Simulation summary

Task: estimate the r2SCAN+rVV10 result for PbIn6Cl8 [R-3].
Answer: nearest neighbours (In–Cl) 2.80 Å and nearest neighbours (Pb–Cl) 2.85 Å

Q: What does r²SCAN give for CsKCrO4 [P2_1/m]?
A: The nearest neighbours (Cr–O) is 1.64 Å, the nearest neighbours (K–O) is 2.69 Å and the nearest neighbours (Cs–O) is 3.15 Å.

Q: What does r²SCAN give for Pt4Si [I4/m]?
A: The nearest neighbours (Pt–Si) is 2.47 Å.

Q: What does r2SCAN+rVV10 give for Ca2Au2BiSb [Pm]?
A: The nearest neighbours (Au–Sb) is 2.88 Å, the nearest neighbours (Ca–Au) is 2.89 Å and the nearest neighbours (Au–Bi) is 2.94 Å.

Q: What does r²SCAN give for PrSiAs3 [Pna21]?
A: The nearest neighbours (Si–As) is 2.31 Å, the nearest neighbours (As–As) is 2.53 Å and the nearest neighbours (Pr–As) is 3.06 Å.

Q: What does r2SCAN+U give for CoSb(PO4)2 [P-1]?
A: The nearest neighbours (P–O) is 1.48 Å, the nearest neighbours (Co–O) is 1.92 Å and the nearest neighbours (Sb–O) is 1.94 Å.

Q: What does r²SCAN give for RhPd2Ag [R-3m]?
A: The nearest neighbours (Rh–Pd) is 2.73 Å and the nearest neighbours (Ag–Ag) is 2.78 Å.

Q: What does r²SCAN give for Zr3RhPt2Al3 [P-62m]?
A: The nearest neighbours (Rh–Al) is 2.55 Å, the nearest neighbours (Pt–Al) is 2.69 Å and the nearest neighbours (Zr–Pt) is 2.82 Å.

Task: estimate the r²SCAN result for BiCuMgS3 [P2_1/m].
Answer: nearest neighbours (Cu–S) 2.32 Å, nearest neighbours (Mg–S) 2.51 Å and nearest neighbours (Bi–S) 2.81 Å

Task: estimate the r2SCAN+rVV10 result for Na2InSn2Cl7 [Imm2].
Answer: nearest neighbours (Sn–Cl) 2.55 Å, nearest neighbours (Na–Cl) 2.75 Å and nearest neighbours (In–Cl) 3.09 Å

Task: estimate the r2SCAN+rVV10 result for Pb5CdTe6 [C2/m].
Answer: nearest neighbours (Cd–Te) 3.07 Å and nearest neighbours (Pb–Te) 3.21 Å

Task: estimate the r²SCAN result for Ru2HfIn [P4/mmm].
Answer: nearest neighbours (Ru–Hf) 2.78 Å and nearest neighbours (Ru–In) 2.78 Å

Q: What does r2SCAN+rVV10 give for LiNpI6 [P-31m]?
A: The nearest neighbours (Np–I) is 2.93 Å and the nearest neighbours (Li–I) is 2.94 Å.

Q: What does r²SCAN give for Li2CaZrS4 [P2/m]?
A: The nearest neighbours (Zr–S) is 2.55 Å, the nearest neighbours (Li–S) is 2.61 Å and the nearest neighbours (Ca–S) is 2.75 Å.

Q: What does r2SCAN+rVV10 give for ScSbTe [Pnma]?
A: The nearest neighbours (Sb–Sb) is 2.86 Å, the nearest neighbours (Sc–Sb) is 3.00 Å and the nearest neighbours (Sc–Te) is 3.05 Å.

Q: What does r²SCAN give for Fe2Rh3Zn [P4/mmm]?
A: The nearest neighbours (Fe–Rh) is 2.55 Å and the nearest neighbours (Rh–Zn) is 2.61 Å.

Q: What does r²SCAN give for Ra2SmReO6 [Fm-3m]?
A: The nearest neighbours (Re–O) is 1.97 Å, the nearest neighbours (Sm–O) is 2.31 Å and the nearest neighbours (Ra–O) is 3.03 Å.

Task: estimate the r²SCAN result for ordered Mg2.5Zn0.5In [P6_3/mmc].
Answer: nearest neighbours (Zn–In) 2.68 Å, nearest neighbours (Mg–Zn) 2.76 Å and nearest neighbours (Mg–In) 2.92 Å

Task: estimate the r²SCAN result for SrAg2BS4 [I-42m].
Answer: nearest neighbours (B–S) 1.93 Å, nearest neighbours (Ag–S) 2.53 Å and nearest neighbours (Sr–S) 3.08 Å

Task: estimate the r²SCAN result for Ti3MnPd12 [P4/mmm].
Answer: nearest neighbours (Ti–Pd) 2.67 Å, nearest neighbours (Pd–Pd) 2.74 Å and nearest neighbours (Mn–Pd) 2.75 Å

Task: estimate the r²SCAN result for InGaRhS4 [Imma].
Answer: nearest neighbours (Ga–S) 2.36 Å, nearest neighbours (Rh–S) 2.40 Å and nearest neighbours (In–S) 2.58 Å

Q: What does r2SCAN+U give for CaMg14CoO16 [P4/mmm]?
A: The nearest neighbours (Mg–O) is 2.01 Å, the nearest neighbours (Co–O) is 2.13 Å and the nearest neighbours (Ca–O) is 2.14 Å.

Task: estimate the r²SCAN result for Y6Si2PSe3 [C2/m].
Answer: nearest neighbours (Y–Si) 2.81 Å, nearest neighbours (Y–P) 2.83 Å and nearest neighbours (Y–Se) 2.96 Å

Task: estimate the r²SCAN result for Mg2Rh3Sn2 [R3m].
Answer: nearest neighbours (Mg–Rh) 2.65 Å and nearest neighbours (Rh–Sn) 2.66 Å

Task: estimate the r²SCAN result for Y2Ru3Zn [R-3m].
Answer: nearest neighbours (Ru–Zn) 2.65 Å and nearest neighbours (Y–Ru) 3.11 Å

Task: estimate the r2SCAN+rVV10 result for Tl3SmBi2S6 [C2/m].
Answer: nearest neighbours (Sm–S) 2.81 Å, nearest neighbours (Bi–S) 2.83 Å and nearest neighbours (Tl–S) 3.19 Å

Task: estimate the r²SCAN result for Zr6CBi [R-3].
Answer: nearest neighbours (Zr–C) 2.27 Å and nearest neighbours (Zr–Bi) 3.16 Å

Q: What does r²SCAN give for Ni5Cu [P-6m2]?
A: The nearest neighbours (Ni–Ni) is 2.45 Å and the nearest neighbours (Cu–Cu) is 2.46 Å.

Q: What does r2SCAN+rVV10 give for C6H8N6 [C2/c]?
A: The nearest neighbours (C–H) is 1.08 Å, the nearest neighbours (C–N) is 1.32 Å and the nearest neighbours (N–N) is 1.35 Å.

Task: estimate the r²SCAN result for Sr2RhPd3Sn4 [P-4m2].
Answer: nearest neighbours (Pd–Sn) 2.65 Å, nearest neighbours (Rh–Sn) 2.65 Å and nearest neighbours (Sr–Pd) 3.48 Å

Q: What does r2SCAN+rVV10 give for Rb2MnS3 [Cmce]?
A: The nearest neighbours (Mn–S) is 2.12 Å and the nearest neighbours (Rb–S) is 3.28 Å.

Q: What does r²SCAN give for Zn5In [P4/mmm]?
A: The nearest neighbours (Zn–Zn) is 2.68 Å and the nearest neighbours (In–In) is 2.88 Å.